{"formula": "amorphous InGaZnO4 (cooled at 270 K/ps)", "case": "11 non-hydroxyl O atoms (those within 4 Å of the defect) at interstitial H (charge -1; as a hydroxyl; nearest metals Zn at 2.6 Å, In at 2.7 Å, In at 2.7 Å, In at 2.7 Å and In at 2.9 Å)", "xc": "r²SCAN", "remark": "not checked against measurements; a learned potential made the glass; it may ionize in a larger cell; metals trap two of the electrons, and in HSE06 such forms are almost never as stable as charge +1; without the cell's charged background, about 0.2 eV higher per unit of positive charge", "mean initial-state O 1s binding-energy shift (relative to the same atoms without the defect) [eV]": -0.05}